Q: What does r2SCAN+rVV10 give for grumiplucite (Bi₂HgS₄) (remark: without LO-TO splitting)?
A: The highest-frequency Γ mode without LO–TO splitting is 349 cm^-1.

Q: What does r²SCAN give for YIn(BO₃)₂ (space group R3̄, No. 148)?
A: The Froehlich coupling parameter of the electron polaron is 2.62, the e⁻ polaron binding energy is 165 meV, the electron polaron effective mass is 1.0 m0, the Frohlich coupling strength for holes is 4.95, the polaron binding energy for holes is 323 meV and the effective LO phonon energy ħω_LO is 61 meV.

Task: estimate the r²SCAN result for MgZn2As2 (space group P-3m1) (at 300 K).
Answer: frequency ω at which the normalized cumulative κ_L of 100 nm grains reaches 50% 59 cm^-1 and frequency ω at which the normalized cumulative κ_L of 100 nm grains reaches 90% 129 cm^-1

Task: estimate the r²SCAN result for BaRh2(P2O7)2 (space group P-1).
Answer: high-frequency relative permittivity 3.49, lattice contribution to the static dielectric constant 3.18, index of refraction (n) 1.87, optical anisotropy Δn 0.125, normal-incidence reflectance below the band gap 0.092 and electronic polarisability 30.1 Å³ per formula unit